We ran r2SCAN-D4//ωB97X-D3(BJ) on the gas-phase ion-pair formation e⁻ + RuMeF3 → RuF3⁻ + CH3⁺ + e⁻ (remark: not checked against measurements; a ground state's spin is unsure) and found that its thermochemical reaction threshold ΔE(0 K) is 9.62 eV.

We ran rev-vdW-DF2 on CHCHC(CHC)CHC_ads on nickel (111) and found that its d(C_ads–Ni_surf), shortest is 1.81 Å and its maximum C-C bond length within the adsorbate is 1.47 Å.

We ran rev-vdW-DF2 on loss of one H atom from adsorbed CH₂CHCH₂ to the surface, forming CH₂CCH₂* and H*, on Si-terminated NiSi₂(111) and found that its length of the breaking C-H bond in the transition state is 1.73 Å, its ν_imag of the transition state (magnitude, slab frozen) is 815 cm⁻¹, its q_Bader(ads) at the TS is -1.68 e and its ZPE difference between transition state and initial state is -0.17 eV.

When the reactant complex of the gas-phase abstraction Ir(EtCp)(cod) + CH3 → Ir(cyclo[CH2CH2CHCHCH2CHCHCH])(EtCp) + CH4 (doublet; cod: 1,5-cyclooctadiene) is calculated with r2SCAN-D4//ωB97X-D3(BJ) (remark: not checked against measurements), the H(298 K) − ΣH(free reactants, 298 K) is -5.3 kJ mol⁻¹.

We ran B3LYP-D4/C-PCM with 12 explicit outer waters on aqueous [Ce(C2H4NO2)2(H2O)5]⁺ (tricapped trigonal prismatic, doublet, ligand bound by 2 amine N and 2 carboxyl O; ligand, in any protonation state: glycinate) and found that its average Ce–O bond distance for coordinated carboxy groups is 2.534 Å, its average distance from cerium to the coordinated amino nitrogen is 2.712 Å, its average Ce–OH₂ bond length is 2.627 Å, its number of H-bonds donated to outer-shell waters is 10 and its number of solute–outer water hydrogen bonds with the solute as acceptor is 8.

We ran HSE06 + one-dimensional multiphonon theory on a selenium dopant on a carbon site (Se(C)) in 4H-silicon carbide (on the hexagonal site of C, net spin 0 μB at charge +2 and 1 μB at charge +1) (remark: from an extrapolated curve; near or past the s-wave limit, so it only shows fast capture; such values missed their lab check badly, and real capture can be far faster) and found that its direct NMP electron capture cross section, 300 K, charge state +2 is 4.2e-13 cm², its direct NMP electron capture cross section, 150 K, charge state +2 is 7.5e-13 cm², its direct NMP electron capture cross section, 450 K, charge state +2 is 3.2e-13 cm², its electron capture coefficient Cn at room temperature by direct multiphonon capture, initial charge state +2 is 8.3e-06 cm³/s and its Ea of the electron capture cross section around 300 K, defect initially in charge state +2 is -0.02 eV.

We ran scalar-relativistic MP2 on an isolated neutral Ba–Tl atom pair (lowest electronic state found, head-on collision, by centre-of-mass energy) (remark: not checked against measurements) and found that its closest-approach distance at 300 eV is 1.055 Å, its closest-approach distance at 1000 eV is 0.791 Å and its closest-approach distance at 3000 eV is 0.580 Å.

When an O_3≡Si• defect near the SiO₂/Si(001) interface (model 2) (2.6 Å into the amorphous SiO2 from interface 1) is calculated with DFT-HSE06 (remark: one site in one model; one charge is only metastable; this method missed its lab check), the energy of the 0/-1 charge transition level above the valence-band maximum of silicon is 1.50 eV.

We ran rev-vdW-DF2 on the elementary step C₂H₅* + * → CH₃CH* + H* on Ir(111) (remark: not checked against measurements) and found that its ΔE of reaction with adsorbates at infinite separation is -0.16 eV.

We ran HSE06 ΔSCF on r2SCAN+rVV10 geometries on a surface Al atom (bonded to 3 N, and to N of the adsorbate; 0.1 Å below the adsorbate-free surface's top heavy atom) beside intact adsorbed N2 on bare AlN(10-10) (coverage 1.08 per nm²) (remark: its lab check passed, but had no case like this; its calibration, in a metal, may not carry over) and found that its BE(Al 2p3/2) relative to E_vac of the surface prior to adsorption (single-line experimental calibration) is 78.31 eV.

We ran DFT-PBEsol on a 5-atom Ti cluster on TiN(111), with a full layer of O in the places of the next N (unreacted with the surface) (remark: the same calculation in r2SCAN+rVV10 missed its lab check; rests on an intact structure that is metastable against reacting with the surface; its magnetic state differs between methods; an idealized termination) and found that its energy of the heaped or upright form less the flat-lying form is 0.80 eV.

When WF₆_ads on tungsten (110) is calculated with detailed balance with unit sticking on r2SCAN+rVV10//rev-vdW-DF2 (remark: the same calculation in rev-vdW-DF2 missed its lab check on binding energies; an adsorbed state has a lower form, perhaps behind a barrier; some starts fell apart, so it may be short-lived), the common logarithm of the desorption rate coefficient k_des in s⁻¹ at 200 °C is -1.5, the common logarithm of the desorption rate coefficient k_des in s⁻¹ at 300 °C is 1.4 and the common logarithm of the desorption rate coefficient k_des in s⁻¹ at 400 °C is 3.4.

When the etch reaction of Si(SiH₃)(OH)₂-SiH₃ with NH₄⁺/F⁻ (silicon cluster model, Si-Si bond breaking, aqueous) (3 further explicit waters, etchant at 1 mol/L, its parts already together, associative path) is calculated with r2SCAN-D4/SMD//B3LYP-D4 (remark: this method missed its lab check; the change with temperature is unreliable), the log10(k_Eyring/s⁻¹) per bond at 80 °C with 1 mol/L pre-associated etchant is 4.7.

When interstitial Fe next to interstitial H in diamond cubic Si (Fd-3m) (net spin 2 μB at charge +1 and 3 μB at charge 0, in a metastable form at charge +1) is calculated with DFT-HSE06 (remark: such values missed their lab check), the emission FWHM at 0 K for electron capture in charge state +1 is 0.11 eV.

When substitutional Ge on the Ta site in amorphous TaN (mean over sites) is calculated with DFT-r2SCAN (remark: not checked against measurements; a learned potential made the glass; some hops don't start from their lowest state; the glass settled further at some sites; some hops differ from the host atom's; sites were chosen for an easy hop of the host's atom), the energy gained on bringing a Ta vacancy from far away to a neighbouring site is -0.11 eV.

When C on Si's site next to Sn on Si's site in alpha-quartz SiO2 (P3221) (charge 0) is calculated with DFT-r2SCAN (remark: such values missed their lab check), the initial-state O 1s core-level shift ΔEB with respect to the perfect crystal for the atom at 0.8 Å from the defect centre is 0.67 eV, the initial-state O 1s core-level shift ΔEB with respect to the perfect crystal for the atom at 1.9 Å from the defect centre is 0.67 eV, the initial-state O 1s BE shift vs. pristine bulk (one atom at 2.5 Å from the defect center, lower-valued of 2 distinct environments there) is 0.02 eV, the O 1s BE(defective) − BE(pristine), initial state only, single atom, higher-valued of 2 kinds of site at 2.5 Å from the defect centre is 0.56 eV, the initial-state O 1s core-level shift ΔEB with respect to the perfect crystal for the atom at 2.6 Å from the defect centre is 0.54 eV and the initial-state O 1s core-level shift ΔEB with respect to the perfect crystal for the atom at 2.9 Å from the defect centre is 0.01 eV.